Simulation summary

| formula | space group | case | method | remark | result |
|---|---|---|---|---|---|
| low-cristobalite SiO₂(101) carrying 4.9 single (non-geminal) silanols per nm² | - | reaction O-H* + RuO4 → O-RuO3(OH)*, 1.63 nm² cell | HSE06-D3(BJ)//r2SCAN+rVV10 | r2SCAN+rVV10 missed its lab check on barriers | E_a from the adsorbed state 1.42 eV; transition-state energy relative to the separated reactants 0.95 eV |
| monoclinic ZrO2 | P21/c | Ni on Zr's site | HSE06 | this method missed its lab check | highest stable charge state 2 e |
| amorphous TiO₂ with 4.1 OH/nm² | - | reaction O-H* + Ru(dmbd)(CO)3 → O-Ru(CO)3(dmbd·H)* (Ru(dmbd)(CO)3 = tricarbonyl(2,3-dimethylbutadiene)ruthenium), 1.46 nm² cell, gas at 10 Pa | transition-state theory on optB88-vdW//r2SCAN+rVV10 | r2SCAN+rVV10 missed its lab check on sticking probabilities; a lower path may exist; one patch of a glass that a learned potential made; the product can fall back, so it assumes a further step that takes 1 s | log10(r_net / s⁻¹) per site at 150 °C, competing reactions neglected -5.9; log10(r_net / s⁻¹) per site at 250 °C, competing reactions neglected -7.7; log10(r_net / s⁻¹) per site at 350 °C, competing reactions neglected -8.9; log10(r_net / s⁻¹) per site at 450 °C, competing reactions neglected -9.7 |
| H-saturated Ge(100)-2×1 (two H per dimer, one on each Ge) | - | band of the antisymmetric deformation of CH3 bonded to N (4 modes per cell) at the reacting site after the step Ge-H* + SiMe3(NMe2) → Ge-NMe2* + SiHMe3, 1.3 nm² cell | r2SCAN+rVV10 | not checked against measurements; this method's intensities are noisy on Si and Ge, and weak ones by twofold or more; the product may have lower forms | IR intensity per cell with the field normal to the surface 5.9 km/mol |
| Ta3N5 | Cmcm | Cl on N's site, on the 8f site with 3 Ta neighbours at a mean 2.01 Å | HSE06 | a further charge may be stable | highest stable charge state 2 e; lowest charge state that is stable 0.00 e |
| CuAl₂ (copper dialuminide) | I4/mcm, tetragonal | interstitial Ar (Arᵢ) diffusion, in the fastest direction, along [001], under 1 bar of Ar, as if the solution stayed dilute and no compound formed | RPBE + harmonic transition-state theory on rescaled r2SCAN geometries and vibrations | not checked against measurements; the small cell strains the interstitial, raising its energy; the small cell strains the saddle, raising its energy; one saddle of the network is mostly a move of host atoms, with an assumed prefactor | log10 P (permeability in atoms/m/s, T = 100 °C) -67.7; log10 P (permeability in atoms/m/s, T = 400 °C) -30.9; log10 P (permeability in atoms/m/s, T = 800 °C) -13.8 |
| amorphous InGaZnO₄ | - | Zn atom (neighbours O at 1.95, 1.99, 2.05 and 2.13 Å; H at 1.69 Å; nearest metal Ga at 2.89 Å; 1.69 Å from the defect) at interstitial H (charge -1; as H on metal; nearest metals Zn at 1.7 Å, In at 1.8 Å, Ga at 2.9 Å, Zn at 3.0 Å and In at 3.2 Å) | HSE06 ΔSCF on r2SCAN geometries | not checked against measurements; a learned potential made the glass; usually not the lowest form at this charge; includes a lasting rearrangement of the glass; without the cell's charged background, about 0.2 eV higher per unit of positive charge | core-electron binding energy shift ΔCEBE of Zn 2p from the Zn mean in the defect-free film -0.49 eV |
| amorphous In-Ga-Zn-O (In:Ga:Zn = 2:1:1) | - | O atom (bonded to 2 In, 1 Ga and 1 Zn; 2.63 Å from the defect) at an O vacancy (charge +2; the missing O was bonded to 2 In and 2 Ga; nearest metals In at 2.2 Å, In at 2.5 Å, Ga at 2.5 Å, Ga at 2.6 Å and In at 3.0 Å) | r2SCAN | not checked against measurements; a learned potential made the glass; includes a lasting rearrangement of the glass; without the cell's charged background, about 0.2 eV higher per unit of positive charge; with the core hole its sign may differ | O 1s binding energy shift in the initial-state approximation, relative to the O mean in the pristine film 0.05 eV; ΔE_B(O 1s, initial state) with respect to the same site in the defect-free cell 0.42 eV |
| Cu₂O(100) with bridging OH at an areal density of 5.6/nm², standing in for copper's native oxide | - | tricarbonyl(trimethylenemethane)ruthenium adsorbed, 1.43 nm² cell, gas at 10 Pa | transition-state theory on r2SCAN+rVV10 | not checked against measurements | common logarithm of the fraction of sites occupied by the intact molecule at equilibrium at 250 °C, disregarding reactions -6.9 |
| vanadium on W's site beside C on S's site in free-standing monolayer 2H-WS2 | - | - | rev-vdW-DF2 | not checked against measurements | binding energy for neutral defects (positive if bound) 0.08 eV |
| gas-phase reaction [InMe2(SH)]2 → 2 InMe2(SH) | - | - | r2SCAN-D4//PBE0-D3(BJ) | not checked against measurements | enthalpy change of dissociation at 298 K 141.5 kJ/mol |
| OH⁻-mediated Si–Sn bond scission in the SiGeSn model cluster SiH₃-SnH₃ in water | - | 3 further explicit waters, etchant at 1 mol/L, an alternative to the lowest path found, direct path with no adduct | ωB97M-V/SMD//B3LYP-D4 | this method missed its lab check; a structure keeps a stray imaginary mode | Δ‡G at 25 °C (greatest increase from the reactants or any preceding local minimum) 56.7 kJ/mol |
| In-Ga-O in the amorphous phase (In:Ga at. ratio 1:1) | - | In atom (with a share of the trapped electrons; neighbours O at 2.12, 2.14 and 2.16 Å; H at 2.11 Å; nearest metal In at 2.83 Å; 2.11 Å from the defect) at an O vacancy holding one H (charge -1; as H on metal; the missing O was bonded to 2 In and 1 Ga; nearest metals Ga at 1.7 Å, In at 2.3 Å, In at 2.4 Å, Ga at 3.1 Å and In at 3.2 Å) | r2SCAN | not checked against measurements; a learned potential made the glass; metals trap two of the electrons, and in HSE06 such forms are almost never as stable as charge +1; without the cell's charged background, about 0.2 eV higher per unit of positive charge; with the core hole its sign may differ | In 1s binding energy shift in the initial-state approximation, relative to the In mean in the pristine film 0.46 eV; ΔE_B(In 1s, initial state) with respect to the same site in the defect-free cell 0.61 eV |
| amorphous Al₂O₃ with 7.2 OH groups/nm² | - | Cl atom (bonded to Si; Cl-Si 2.08 Å) of intact adsorbed SiMeCl3, coverage 0.90 per nm² | PBEsol ΔSCF on r2SCAN+rVV10 geometries | its lab check passed, but had no case like this; one small patch, and a learned potential made the glass; the surface is metastable, as it has a lower form; at best metastable, as a reacted form is lower; a bond of the surface opens | Cl 2p3/2 core-electron binding energy (CEBE) from the adsorbate-free substrate's vacuum level on a scale anchored to one measured line 204.46 eV |
| Hf₀.₅Zr₀.₅O₂ in the antipolar Pbca structure with a cation-site Sn doping level of 37.5% | - | stress-free, one quasi-random Sn12Hf10Zr10O64 cell | LDA | not checked against measurements | shortest axis of the pseudocubic unit cell 4.971 angstrom; intermediate axis length of the pseudocubic unit cell 5.024 angstrom; longest pseudocubic lattice parameter 5.179 angstrom |
| isolated system of one neutral carbon atom and one neutral vanadium atom | - | lowest electronic state found, spin-unrestricted | scalar-relativistic MP2 | unlike r2SCAN's | twice the total spin projection (2S_z) at 0.5 Å 1 |
| aqueous half-reaction [MoO2(OH)2(H2O)] + H⁺ + e⁻ ⇌ [MoO(OH)3(H2O)] | - | - | LC-ωPBE-D3(BJ)/SMD//B3LYP-D4 with no outer waters | the same calculation in ωB97M-V/SMD missed its lab check; the method's mean absolute error on like measurements is 0.44 V | standard potential E° vs. SHE 0.28 V |
| TiAl (titanium aluminide) | P4/mmm, tetragonal | S interstitial defect, most stable site, S next to 4 Ti and 2 Al | r2SCAN | run without spin, though r2SCAN would give the crystal moments | energy quantum of the softest of the three localised sulfur vibrations with the host held fixed 40 meV; second-lowest of the three local vibrational mode energies of S (host atoms fixed) 57 meV; energy of the highest of the three local vibrational modes of S in a frozen host lattice 57 meV |
| Mo((CH3)3CNH)((CH3)3CN)(NH2) adsorbed on Mo/N-terminated β-Mo2N(001) | - | - | rev-vdW-DF2 | this method missed its lab check; the program warned about an electronic state | ΔE_f [Mo(s), CH₄(g), NH₃(g), H₂(g) reference] 2.18 eV |
| amorphous In-Ga oxide (In:Ga = 3:1) | - | O vacancy holding one H (charge 0; as H on metal; the missing O was bonded to 2 In and 2 Ga; nearest metals Ga at 2.0 Å, In at 2.3 Å, Ga at 2.4 Å, In at 2.4 Å and Ga at 3.4 Å) | r2SCAN | not checked against measurements; a learned potential made the glass; it may ionize in a larger cell; this form is never the stable one in HSE06 | In, Ga and H hyperfine-induced ESR width (SD of the full spectrum about its centre) 409.6 mT; standard deviation of the full EPR spectrum due to In, Ga and H hyperfine splittings excluding the largest-contributing nucleus 135.0 mT; spin-density participation ratio normalised to a cell of about 180 atoms 0.040 |
| gas-phase reaction Pt(PF3)2 → Pt(PF3) + PF3 | - | - | a collision-limit estimate on ωB97M(2)//PBE0-D3(BJ) | not checked against measurements | log10 of an upper bound on the high-pressure rate constant in s⁻¹ at 200 °C -2.6; log10 of an upper bound on the high-pressure rate constant in s⁻¹ at 300 °C 0.9; log10 of an upper bound on the high-pressure rate constant in s⁻¹ at 400 °C 3.4 |
| wurtzite AlN co-doped with Zn (16.7% of cation sites) and Ti (16.7% of cation sites) | - | (0001) film at +2% biaxial strain, one quasi-random Al32Zn8Ti8N48 cell | LDA | the same calculation in r2SCAN+rVV10 missed its lab check | k_t² 18.6 % |
| Al₃Sc (scandium trialuminide) | Pm-3m, cubic | Ar substitutional on Al | PBEsol + defect scattering theory | not checked against measurements | specific residual resistivity (dilute limit) 24.9 μΩ cm per at.% |
| Ir (iridium) | Fm-3m, cubic | free-standing [110] NW (diameter 0.82 nm), 10 atoms per repeat, 300 K, current along the wire | r2SCAN | not checked against measurements; magnetic here, unlike the bulk, perhaps spuriously; functionals differ widely on its moments | Sharvin conductance 11.0 G₀; specific ballistic conductance G_b/A 1.62 ×10¹⁵ S/m²; conductance per unit cross section relative to bulk in the ballistic limit 0.807; conductivity relative to bulk at the same constant relaxation time 0.474; G↑/(G↑ + G↓) in the ballistic limit (↑ = majority spin) 48 % |
| bare Cu(111) | - | tricarbonyl(2,3-dimethylbutadiene)ruthenium adsorbed on a full inhibitor layer of acetic acid (bound by AcOH → C2H3O2* + ½ H2; 6.7 per nm²), less one molecule per cell,, 1.48 nm² cell, gas at 10 Pa | transition-state theory on rev-vdW-DF2//r2SCAN+rVV10 | not checked against measurements; the inhibitors move aside, over an unknown barrier; with estimated vibrations | common logarithm of the fraction of sites occupied by the intact molecule at equilibrium at 250 °C, disregarding reactions -10.6 |
| isolated system of one neutral bromine atom and one neutral antimony atom | - | lowest electronic state found, head-on collision, by centre-of-mass energy | scalar-relativistic r2SCAN | not checked against measurements | classical turning point at 1000 eV 0.677 angstrom; classical turning point at 3000 eV 0.4763 angstrom |
| rutile-type TiO₂ | - | (100) film clamped to the lattice of MoO2, space group C2 | PBEsol | not checked against measurements | lowest optical phonon frequency at q = 0 (24-atom cell, no non-analytic correction) 46 cm^-1; maximum optical phonon frequency at Γ (24-atom cell, LO–TO splitting neglected) 798 cm^-1 |
| otherwise clean Si0.25Ge0.75(001)-2×1, strained to the lattice of Si (−3.0%) | - | reaction Cl* + H* → HCl(g) (recombinative desorption) at the two atoms of one dimer (Si-Cl and Si-H), 2.36 nm² cell | transition-state theory on HSE06-D3(BJ)//r2SCAN+rVV10 | r2SCAN+rVV10 missed its lab check on barriers; one random arrangement of the alloy; the products lie above the transition state; the saddle may be that of another motion | base-10 logarithm of the barrier-crossing rate constant in s⁻¹ at 300 °C -6.6; base-10 logarithm of the barrier-crossing rate constant in s⁻¹ at 400 °C -3.4; base-10 logarithm of the barrier-crossing rate constant in s⁻¹ at 500 °C -1.1 |
| isolated Ru adatom on Ta(110) under 1.5% biaxial tensile strain | - | - | RPBE | not checked against measurements | E_a for hopping along the fast-diffusion direction 0.669 eV |
| H interstitial in amorphous In-Ga-Zn-O (In:Ga:Zn = 1:3:2) | - | charge -1, as a hydroxyl whose O is bonded to Zn at 1.94 Å, In at 2.13 Å, with the next O 1.84 Å from H | r2SCAN | a learned potential made the glass; this method's wavenumbers just missed their lab check | harmonic O-H stretching frequency 3457 cm^-1; interatomic distance of the O–H bond 0.977 angstrom; Bader net charge on hydrogen 0.59 e |
| amorphous In-Ga-Zn oxide (In:Ga:Zn = 1:3:6) | - | O atom (neighbours Zn at 1.91 Å (which has 3 O), Zn at 1.97 Å (4 O), Zn at 2.17 Å (4 O), In at 2.18 Å (5 O); 1.92 Å from the defect) at an O vacancy holding one H (charge 0; as H on metal; the missing O was bonded to 1 In and 2 Zn; nearest metals Zn at 1.8 Å, In at 2.2 Å, Zn at 2.5 Å, Zn at 2.8 Å and Zn at 3.0 Å) | LAK on r2SCAN geometries | not checked against measurements; a learned potential made the glass; it may ionize in a larger cell; this form is never the stable one in HSE06 | ¹⁷O isotropic hyperfine coupling constant -82.0 MHz; smallest-magnitude principal value of the ¹⁷O hyperfine tensor -67.0 MHz; principal ¹⁷O HFCC (middle in magnitude) -67.0 MHz; largest-magnitude ¹⁷O A-tensor principal component -111 MHz |
| zinc blende cadmium sulphide | F-43m, cubic | Hf substitutional on Cd | HSE06 + a hydrogenic model with r2SCAN's band mass | spin-orbit coupling matters here, and is left out; less sure for a partly filled d or f shell | (+1/+2) double donor level above the valence band 2.00 eV; (+1/+2) double donor level below the conduction band 0.11 eV; (0/+1) donor level above the valence band 2.08 eV; (0/+1) donor level below the conduction band 0.03 eV |